An inhibitor layer of butylphosphonic acid (bound by BuPO3H2 + OH* → PC4H10O3* + H2O) on amorphous Ta2O5 with 4.7 OH/nm² (0.8 molecules per nm² in a 1.27 nm² surface cell) was studied in r2SCAN+rVV10 (remark: one patch of a glass that a learned potential made; sensitive to the site; the slab has a lower form), where its mean surface-adsorbate O-Ta bond length equals 2.13 angstrom, its mean Bader charge of the largest adsorbed fragment of a molecule equals -0.66 e and its supercell dipole moment change from the uninhibited surface, positive when the positive end points to the vacuum equals -0.03 e Å.